DFT results

According to r2SCAN meta-GGA, RbAgAu$_2$Se$_2$ (space group C2/m, monoclinic) has a bulk modulus of 14 GPa. According to PET-OMat-S (machine-learned potential), LaRh$_2$SbAs (space group P4/nmm, tetragonal) has a bulk modulus of 117 GPa.